Calculated properties

Formula & Symmetry & Case & Method & Result & expt. \\
\hline
WGe2 & I4/mmm & - & revTPSS & average DOS within approximately ±0.4 eV of the Fermi level 0.256 states/eV per atom & - \\
BaAg2Bi2 & P21/m & - & PET-OMat-S (machine-learned potential) & frequency of the lowest Γ-point optical mode (negative values denote imaginary frequencies) 31.03 cm^-1 & - \\
AlVO$_4$ (aluminum vanadate) & P2/c, #13 & neutral Li interstitial defect, 24-atom cell, from the pure elements & HSE06 hybrid DFT & ΔE$_f$ -2.20 eV & - \\
MoRh & P4/mmm, #123 & (110) facet, 7.7 Å film & r2SCAN+SOC & calculated electronic band gap 0.00 eV & bulk MoRh (phase not stated): band gap = 0 eV (a metal, no gap) \\
Co$_4$PtNi & P6/mmm, #191 & neutral Co-on-Pt antisite defect, 36-atom cell, from the pure elements & r2SCAN meta-GGA & ΔE$_f$ 0.70 eV & - \\
LaRhSi & P2$_1$3, #198 & - & MACE-MPA-0 (machine-learned potential) & E$_f$ -0.99 eV/atom & - \\
YRhZn & - & (10$\bar{1}$0)-oriented film, about 12 Å thick (on the ordered crystal's own axes) & DFT (PBEsol) & work function 3.17 eV & - \\
K$_2$NaZnF$_6$ & Fm$\bar{3}$m, #225 & (110) facet, 5.9 Å film & BEEF-vdW & average DOS within approximately ±0.2 eV of the Fermi level 0.730 states/eV per atom & - \\